First-principles data

Crystal & Symmetry & System & Theory & Remark & Magnetic moment per atom [Bohr magnetons per atom] \\
\hline
VAlF5 & Immm & (001) surface, 11.3 Å film & DFT (PBEsol) & - & 0.4 \\
TaCoNi & I4mm & (100) surface, 7.8 Å film & DFT (r2SCAN) & - & 0.2 \\
orthorhombic Ta$_{3}$Nb$_{2}$Fe & No. 65 & (100) surface plane, 9.0 Å film & DFT (PBEsol) & - & 0.1 \\
Co2Si & Pnma & (110) surface, 8.8 Å film & DFT (LDA) & - & 0.4 \\
tetragonal CoNi$_{5}$ & No. 123 & (110) surface plane, 5.2 Å film & hybrid DFT (HSE06) & doubtful: the run may have ended in a false, metastable or unconverged electronic or spin state & 1.1 \\
Heusler NbCo$_{2}$Al & No. 225 & (110) surface plane, 8.3 Å film & hybrid DFT (HSE06) & - & 0.5 \\
tetragonal FePt$_{2}$ & No. 139 & - & DFT (LDA) & - & 1.2 \\
orthorhombic BaEu$_{2}$NiO$_{5}$ & No. 71 & - & DFT (r2SCAN) & - & 1.6 \\